First-principles data

| Crystal | Case | Method | Remark | Result |
|---|---|---|---|---|
| clean ruthenium (0001) surface | reaction Ru(tmm)(CO)3 → C7H5O3Ru* + H* (by C-H scission; Ru(tmm)(CO)3 = tricarbonyl(trimethylenemethane)ruthenium) at a full inhibitor layer of trimethylamine (bound by NMe3 → C3H8N* + ½ H2; 3.2 per nm²), less one molecule per cell,, 1.57 nm² cell | optB88-vdW//r2SCAN+rVV10 | not checked against measurements; other bonds change too | energy of the adsorbed products relative to the separated reactants -2.96 eV |
| α-PbO2-type TiO2 with 4 Sc for Ti and 4 Sb for Ti in 8 formula units | lowest arrangement found, stress-free, space group P2/c | r2SCAN+rVV10 | not checked against measurements; the α-PbO2-type cell's phonons weren't tested | length of the shortest cell axis 4.775 angstrom; median of the lattice constants a, b and c 5.167 angstrom; longest lattice parameter 5.641 angstrom; V_cell/Z 34.76 Å3; maximum deviation of the atoms from their ideal crystallographic positions 0.14 angstrom |